According to PET-OMat-S (machine-learned potential), a neutral V_In center (next to 4 P) in In₃P₂As [No. 156] (24-atom cell, from the pure elements) has an E_form of 3.92 eV.
At the SevenNet-l3i5 (machine-learned potential) level, a neutral O interstitial in WC-type NbN [P-6m2] (under -0.5% of biaxial strain in the (0001) plane, 36-atom cell, Nb-rich) shows an E_form of 1.43 eV.
According to HSE06@PBE, the wurtzite magnesium selenide (10-10) surface [No. 186] (18.3 Å film) has an E_vac − E_VBM of 6.86 eV.
At the GGA-PBEsol level, a (11-20)-oriented film of indium mononitride (InN) (about 7 Å thick) shows a theoretical lowest direct band-gap energy E_dir of 0.666 eV.